r2SCAN meta-GGA gives the point defect Li_i in monoclinic hafnium oxide (space group P21/c) a Bader charge of the Li atom (defect charge +1) of 0.87 e. r2SCAN meta-GGA predicts that Li on Sn's site in rutile SnO2 (space group P42/mnm) has a Bader charge of the Li atom (defect charge -1) of 0.91 e, a Bader charge of the Li atom (defect charge -2) of 0.91 e and a Bader charge of the Li atom (defect charge -3) of 0.91 e. r2SCAN meta-GGA predicts that interstitial Li in MgO (space group Fm-3m) has a Bader charge of the Li atom (defect charge +1) of 0.82 e. r2SCAN meta-GGA predicts that the point defect Li_i in quartz-type germanium dioxide has a Bader charge of the Li atom (defect charge +1) of 0.90 e. r2SCAN meta-GGA predicts that the point defect Li_Ge in GeSi3 (space group P-4m2) (chemically ordered alloy) (remark: may be far off, from a poor partition) has a Bader charge of the Li atom (defect charge -2) of 0.81 e. r2SCAN meta-GGA gives the point defect Li_i in Ta3N5 (tantalum(V) nitride) (space group Cmcm) a Bader charge of the Li atom (defect charge +1) of 0.90 e. r2SCAN meta-GGA gives the point defect Li_Ta in B-tantalum pentoxide (remark: this charge state isn't settled) a Bader charge of the Li atom (defect charge +2) of 0.90 e, a Bader charge of the Li atom (defect charge +1) of 0.90 e, a Bader charge of the Li atom (defect charge 0) of 0.90 e, a Bader charge of the Li atom (defect charge -1) of 0.91 e and a Bader charge of the Li atom (defect charge -4) of 0.91 e. r2SCAN meta-GGA gives the point defect Li_i in 3C-silicon carbide (space group F-43m) a Bader charge of the Li atom (defect charge +1) of 0.81 e. r²SCAN+rVV10 gives the point defect Li_Zn in cubic zinc telluride a Bader charge of the Li atom (defect charge -1) of 0.86 e. r2SCAN meta-GGA gives the point defect Li_Zn in wurtzite zinc oxide (space group P63mc) a Bader charge of the Li atom (defect charge -1) of 0.89 e. r²SCAN+rVV10 gives a top Li atom (originally bonded to 5 F) carrying 1 OCH3 (the surface has 1 F fewer) on LiF(100) (1.18 nm² cell) a Bader charge of the Li atom of 0.91 e, a total Bader charge of the ligands of -0.90 e, an outward displacement of the Li atom of -0.01 Å, a length of the Li atom's shortest bond to the surface of 1.93 Å and a number of the Li atom's remaining bonds to the surface of 4. r2SCAN meta-GGA predicts that the point defect Li_Mg in normal spinel magnesium aluminate has a Bader charge of the Li atom (defect charge -1) of 0.89 e.